With r2SCAN ΔSCF, we obtain for the metal atom (of those within 4 Å) whose 1s level changes most at an O vacancy (charge +2) in a-InGaZnO4 model prepared by cooling at 3 K/ps (remark: not checked against measurements; a learned potential made the glass; without the cell's charged background, about 0.2 eV higher per unit of positive charge; some sites include a lasting rearrangement of the glass) a core-level In 3d binding-energy shift (relative to its element's mean in the defect-free film, mean over 11 sites where that is In) of 0.31 eV, a core-level In 3d binding-energy shift (relative to its element's mean in the defect-free film, lowest of 11 sites where that is In) of -0.02 eV, a core-level In 3d binding-energy shift (relative to its element's mean in the defect-free film, highest of 11 sites where that is In) of 0.94 eV, a core-level In 3d binding-energy shift (relative to its element's mean in the defect-free film, mean over the 3 sites where it's bonded to 4 O) of 0.51 eV, a core-level In 3d binding-energy shift (relative to its element's mean in the defect-free film, mean over the 6 sites where it's bonded to 5 O) of 0.22 eV and a core-level Zn 2p binding-energy shift (relative to its element's mean in the defect-free film, mean over 11 sites where that is Zn) of 0.73 eV.